The substitutional-interstitial Ti-O pair (Ti on the Al site) in RuAl (space group Pm-3m, No. 221) (CsCl type structure, 108-site supercell, 1.92 Å apart, sharing no host neighbours, O beside 1 Al) was studied in RPBE on rescaled r²SCAN geometries (remark: not checked against measurements), where its binding energy (positive for attraction) equals 0.270 eV.
Hf/1H-NbS2 free-standing monolayer with one S2 double vacancy, both S atoms of a column removed (one Hf atom) was studied in r²SCAN+rVV10 on rev-vdW-DF2 geometries (remark: this method missed its lab check; noisy, as this method makes the sheet falsely magnetic; a lower state that displaces an atom of the sheet isn't counted), where its adsorption energy at the most stable site, relative to the isolated atom (positive = bound) equals 7.37 eV and its energy of the lowest-energy site referenced to the adatom on the pristine sheet equals 0.15 eV.
Within r²SCAN+rVV10, single Ga adatom on suspended monolayer 1H (trigonal prismatic) MoS2 with one Mo site occupied by Re (remark: this method missed its lab check) is found to have an adsorption energy at the most stable site, relative to the isolated atom (positive = bound) of 1.67 eV, a transition-state energy for penetration relative to the free atom of 2.33 eV, an E_f at the lowest-energy site (μ_Ga = bulk Ga) of 1.36 eV, an energy change on moving one Ga atom from the bulk to the transition state for crossing the sheet of 5.36 eV, an energy of the lowest-energy site referenced to the adatom on the pristine sheet of -0.25 eV and a relative energy of the pass-through transition state (zero: adatom on pristine sheet) of 3.75 eV.
Within PBEsol on rescaled r²SCAN geometries, interstitial N paired with Cl sitting off-centre in the Ru vacancy in Ru (space group P63/mmc, No. 194) (96-site supercell, 3.52 Å apart, sharing no host neighbours, Cl beside 3 Ru, N beside 6 Ru) (remark: not checked against measurements; may include binding to the vacancy beside Cl; the interaction reaches far, so further shells and periodic images may matter) is found to have a binding energy (positive for attraction) of 0.293 eV.
The fluorine-oxygen complex with each atom occupying its own iridium vacancy in an off-centre position in Ir (space group Fm-3m, No. 225) (108-site supercell, 2.36 Å apart, on lattice sites 2.72 Å apart, sharing no host neighbours, F beside 3 Ir, O beside 2 Ir) was studied in RPBE on rescaled r²SCAN geometries (remark: the same calculation in r2SCAN missed its lab check on indium's pairs in Cu and Ag; may include binding to the vacancies beside the guests; the interaction reaches far, so further shells and periodic images may matter), where its binding energy (positive for attraction) equals 0.613 eV.
Within RPBE on rescaled r²SCAN geometries, the substitutional-interstitial Cu-O pair (Cu on the Rh site) in Rh (space group Fm-3m, No. 225) (108-site supercell, 1.84 Å apart, sharing no host neighbours, O beside 3 Rh) (remark: not checked against measurements) is found to have a binding energy (positive for attraction) of 0.294 eV.
The substitutional-interstitial Ir-H pair (Ir on the Cu site) in Cu (space group Fm-3m, No. 225) (108-site supercell, 1.69 Å apart, sharing 3 host neighbours, H beside 3 Cu) was studied in r2SCAN (remark: not checked against measurements), where its binding energy (positive for attraction) equals -0.082 eV.
The defect pair of ruthenium and off-center fluorine, each replacing one aluminum atom, in Al (space group Fm-3m, No. 225) (108-site supercell, 3.44 Å apart, on lattice sites 4.88 Å apart, sharing 2 host neighbours, F beside 3 Al) was studied in RPBE on rescaled r²SCAN geometries (remark: the same calculation in r2SCAN missed its lab check on indium's pairs in Cu and Ag; may include binding to the vacancy beside F; may not be converged with the k-mesh), where its binding energy (positive for attraction) equals 0.076 eV.
Within RPBE on rescaled r²SCAN geometries, the substitutional-interstitial Ru-O pair (Ru on the Co site) in Co (space group Fm-3m, No. 225) (108-site supercell, 3.07 Å apart, sharing 3 host neighbours, O beside 6 Co, parallel moments) (remark: not checked against measurements) is found to have a binding energy (positive for attraction) of -0.046 eV.
Within r2SCAN, the substitutional-interstitial Cu-N pair (Cu on the Mo site) in Mo (space group Im-3m, No. 229) (108-site supercell, 3.52 Å apart, sharing 2 host neighbours, N beside 6 Mo) (remark: not checked against measurements; the interaction reaches far, so further shells and periodic images may matter) is found to have a binding energy (positive for attraction) of 0.232 eV.
The As–As solute pair (both atoms on Si lattice sites) in NiSi (space group Pnma, No. 62) (MnP type structure, 96-site supercell) was studied in PBEsol on rescaled r²SCAN geometries (remark: not checked against measurements), where its E_bind for the most energetically favourable geometry found (positive if bound) equals 0.021 eV.
single Sr atom on freestanding 1H-MoSe2 monolayer with two adjacent Se column vacancies (four Se atoms missing) was studied in HSE06+rVV10 on r²SCAN+rVV10 geometries (remark: the same calculation in r2SCAN+rVV10 missed its lab check), where its adsorption energy at the most stable site, relative to the isolated atom (positive = bound) equals 4.45 eV, its transition-state energy for penetration relative to the free atom equals -4.03 eV, its energy of the lowest-energy site referenced to the adatom on the pristine sheet equals -3.14 eV and its relative energy of the pass-through transition state (zero: adatom on pristine sheet) equals -2.72 eV.
Within r²SCAN+rVV10, an isolated In atom on suspended defect-free single-layer 2H-MoS2, strained 2% biaxially in tension (remark: this method missed its lab check) is found to have an adsorption energy at the most stable site, relative to the isolated atom (positive = bound) of 1.72 eV, a transition-state energy for penetration relative to the free atom of 3.86 eV, an E_f at the lowest-energy site (μ_In = bulk In) of 0.92 eV and an energy change on moving one In atom from the bulk to the transition state for crossing the sheet of 6.51 eV.
Pb/1H-WSe2 free-standing monolayer with two adjacent top-face Se monovacancies (one Pb atom) was studied in rev-vdW-DF2 on r²SCAN+rVV10 geometries (remark: the same calculation in r2SCAN+rVV10 missed its lab check), where its adsorption energy at the most stable site, relative to the isolated atom (positive = bound) equals 3.05 eV, its transition-state energy for penetration relative to the free atom equals 2.68 eV, its energy of the lowest-energy site referenced to the adatom on the pristine sheet equals -2.11 eV and its relative energy of the pass-through transition state (zero: adatom on pristine sheet) equals 3.62 eV.